Calculated properties

Calculations on the reaction Zn* + DME(g) → Zn(DME)* (DME = 1,2-dimethoxyethane) at a top Zn atom (originally bonded to 5 F) on ZnF2(110) (1.65 nm² cell) with r2SCAN+rVV10 (remark: not checked against measurements) yield a ΔE_rxn for the ligand-uptake step of -2.07 eV.